First-principles data

compound & symmetry & system & method & remark & result \\
\hline
ilmenite-type ZnGeO3 & - & substitutional Li on the Zn site, in the growth regime where the defect forms most readily & r²SCAN with HSE06 band edges & - & formation energy (charge +1, Fermi level at VBM) 1.95 eV; formation energy (charge 0, Fermi level at VBM) 2.01 eV; formation energy (charge -1, Fermi level at VBM) 2.94 eV \\
La2ScAlO6 & P21/c & N on O's site, site 4e at 0.33 0.23 0.04, in the growth that favours it most & r²SCAN with HSE06 band edges & further charges may be stable & energy of defect formation with the Fermi level at the gap centre 1.19 eV \\
zircon-type HfSiO4 & - & Y–Si defect pair (Y_Hf–Si_Hf) & r²SCAN & - & (−/0) CTL above the VBM 0.40 eV; (2−/−) CTL above the VBM 4.36 eV; (3−/2−) CTL above the VBM 5.21 eV \\
Al3GaP4 & #215 & vacant Ga site & r²SCAN with HSE06 band edges & further charges may be stable & (+/3+) CTL above the VBM 0.68 eV; (+/3+) CTL below the CBM 1.64 eV; (−/+) CTL above the VBM 1.01 eV; (−/+) CTL below the CBM 1.31 eV; (2−/−) CTL above the VBM 1.35 eV; (2−/−) CTL below the CBM 0.97 eV \\
Al2Sr3As4 & #15 & - & r²SCAN+rVV10 & - & volume per atom 27 Å³/atom \\
AlGa3O6 & #148 & substitutional Mg on the Ga site, Wyckoff 6c, x = 0, y = 0, z = 0.18 & r²SCAN with HSE06 band edges & - & FWHM at 300 K of the luminescence from electron capture by a centre of charge 0 0.76 eV \\
La6Co13Sn & I4/mcm & (103) surface, ending in Co over La and 3 Co & r²SCAN & - & work function φ 3.2 eV \\
SnMnAgS4 & #74 & (011) face, a half layer of Sn termination above Ag & r²SCAN & - & calculated electronic band gap of the surface 0.08 eV \\